CdAl2Te3Se (P1); r2SCAN+rVV10; mean Bader charge (Cd): 0.65 e; mean Bader charge (Al): 2.05 e; mean Bader charge (Te): -1.14 e; mean Bader charge (Se): -1.33 e
La2MgAlN (P4/mmm); DFT-r2SCAN; mean Bader charge (La): 1.34 e; mean Bader charge (Mg): 1.44 e; mean Bader charge (Al): -2.03 e; mean Bader charge (N): -2.09 e
Ca10VO4(PO4)5F2 (Pm); DFT-r2SCAN; mean Bader charge (Ca): 1.66 e; mean Bader charge (V): 2.22 e; mean Bader charge (P): 3.87 e; mean Bader charge (O): -1.52 e; mean Bader charge (F): -0.85 e
SrRh2Sn2 (P4/nmm); DFT-r2SCAN; mean Bader charge (Sr): 1.42 e; mean Bader charge (Rh): -0.95 e; mean Bader charge (Sn): 0.24 e